Calculated properties

compound	case	theory	remark	log10 of the rate of crossing the barrier in s⁻¹ (from the gas at 1 Torr, per free site, 400 °C)	log10 of the rate of crossing the barrier in s⁻¹ (from the gas at 1 Torr, per free site, 600 °C)	log10 of the rate of crossing the barrier in s⁻¹ (from the gas at 1 Torr, per free site, 800 °C)	log10 of the rate of crossing the barrier in s⁻¹ (from the gas at 1 Torr, per free site, 1000 °C)	log10 of the rate constant of crossing the barrier in s⁻¹ (from the adsorbed state, 400 °C)	log10 of the rate constant of crossing the barrier in s⁻¹ (from the adsorbed state, 600 °C)
clean Si(001)-2×1, with its top two layers of Ge	reaction AsH3(g) → AsH2* + H* (dissociative adsorption) at the two atoms of one dimer (bare Ge and bare Ge), 2.36 nm² cell	transition-state theory on r2SCAN+rVV10	this method missed its lab check on barriers	2.5	2.5	2.6	2.7	7.0	8.2